Computed values

M-phase (P21/c) Hf$_{0.5}$Zr$_{0.5}$O$_{2}$ (111) film with 5 layers of metal ions and vacuum on both sides, Hf and Zr in alternate planes, with 1 HF taken up on each face per 49 Å² cell; PBEsol on r²SCAN+rVV10 geometries (remark: not checked against measurements); surface energy (mean of both faces, relative to the crystal and free HF at 0 K) 0.65 J/m2; energy relative to the bulk monoclinic (P21/c) phase and free HF at 0 K 198.5 meV per cation; energy change from the bare film (per HF taken up, negative if favorable) -2.111 eV
M-phase (P21/c) HfO$_{2}$ (110) film with 8 layers of metal ions and vacuum on both sides, with 1 × (O replaced by NH) on each face per 38 Å² cell; PBEsol on r²SCAN+rVV10 geometries (remark: not checked against measurements); surface energy (mean of both faces, relative to the crystal and free NH3 and H2O at 0 K) 1.98 J/m2; energy relative to the bulk monoclinic (P21/c) phase and free NH3 and H2O at 0 K 584.3 meV per cation; energy change from the bare film (per O replaced by NH, taking up NH3 and giving off H2O, negative if favorable) 1.057 eV
Pca2_1 ZrO$_{2}$ (110) slab in vacuum (8 cation layers), polar axis c, with 3 × (O replaced by NH) on each face per 37 Å² cell; r²SCAN on r²SCAN+rVV10 geometries (remark: not checked against measurements); surface energy (mean of both faces, relative to the crystal and free NH3 and H2O at 0 K) 3.08 J/m2; energy relative to the bulk monoclinic (P21/c) phase and free NH3 and H2O at 0 K 942.0 meV per cation; energy of the crystal that it was cut from relative to the bulk monoclinic (P21/c) phase 50.0 meV per cation; energy change from the bare film (per O replaced by NH, taking up NH3 and giving off H2O, negative if favorable) 1.100 eV